[r2SCAN meta-GGA] BeS3Si (space group #20), (110) face: VBM depth below vacuum = 6.50 eV
[r2SCAN meta-GGA] Be2CaP2 (space group #164): mean atomic volume = 16.0 Å3/atom
[HSE06 hybrid DFT] AsBa2CdP (space group #36): calculated band-gap energy = 1.15 eV
[G0W0 from PBEsol] Fe3Pt (space group Pm-3n): inelastic lifetime τ of 2 eV electrons from PBEsol-based G0W0 = 2.7 fs, PBEsol+G₀W₀ inelastic mean free path (IMFP) of 2 eV electrons = 0.8 nm, PBEsol+G₀W₀ inelastic mean free path (IMFP) of 5 eV electrons = 0.5 nm, τ_h at 2 eV (G₀W₀, PBEsol starting point) = 3.5 fs, hole inelastic mean free path at 2 eV (G0W0 on top of PBEsol) = 0.5 nm, λ_maj/λ_min for 2 eV electrons (G0W0/PBEsol) = 18.8